Calculated properties

Task: estimate the DFT (r2SCAN) result for K2Cr3S6 (C2/m) (remark: the magnetic order is undecided).
Answer: magnetization M 0.73 Bohr magnetons per atom

Q: What does DFT (r2SCAN) give for Hf1 Mg1 S3 (C2/m, #12)?
A: The mean atomic volume is 21.4 Å³/atom.

Q: What does DFT-PBEsol give for LiScIr4Si4 (P4/mmm)?
A: The mean atomic volume is 15.6 Å³/atom.

Q: What does r2SCAN+U give for Ba1 Cu3 K1 O6 (Immm, #71)?
A: The formation energy is -1.28 eV atom⁻¹.

Task: estimate the DFT (r2SCAN) result for Cd1 Mg2 Te3 (Cc, #9).
Answer: electronic contribution to the dielectric constant from r2SCAN 5.64

Q: What does DFT (r2SCAN) give for N7 Y6 (Cm, #8) (remark: the magnetic order is undecided)?
A: The magnetization M is 0.07 Bohr magnetons per atom.

Q: What does r2SCAN+rVV10 give for Se5 Te1 W3 (Cmc2_1, #36)?
A: The shear modulus is 36 GPa and the E-modulus is 86 GPa.

Q: What does PBEsol, for its lowest face give for Hf3Sn2C2 (P-3m1)?
A: The surface energy is 0.78 J/m^2 and the work function is 5.01 eV.

Task: estimate the r2SCAN+rVV10 result for Bi7 Cl2 Se2 Te8 (R-3m, #166).
Answer: mean atomic volume 33.2 Å³/atom

Q: What does hybrid DFT (HSE06) give for Bi3 Co1 Ni2 O8 (Pmc2_1, #26)?
A: The highest magnetic moment on any atom is 2.80 μB, the magnetization is 0.00 T and the energy of the lowest non-ferromagnetic order relative to the ferromagnetic state is -105 meV per magnetic atom.

Task: estimate the DFT (r2SCAN) result for a (01-14)-oriented surface of Ir1 Pd3 Te4 (P-3m1, #164).
Answer: workfunction 4.79 eV

Task: estimate the DFT (r2SCAN) result for a (100)-oriented surface of Ga1 Ir4 Sc5 (P4/m, #83).
Answer: surface energy per unit area 1.79 J/m^2

Task: estimate the DFT (r2SCAN) result for the (110) surface of Ni3Ga (Pm-3m).
Answer: surface energy per unit area 2.16 J/m^2

Task: estimate the r2SCANh result for Hg1 O32 Ti15 (P-1, #2).
Answer: theoretical band gap 1.49 eV

Q: What does DFT (r2SCAN) give for Cd5 Ga5 N8 Zr16 (P-6m2, #187)?
A: The shear modulus is 79 GPa and the E-modulus is 198 GPa.

Q: What does DFT (r2SCAN) give for the (100) surface of Cu2SiSe3 (Imm2)?
A: The surface energy per unit area is 0.22 J/m^2.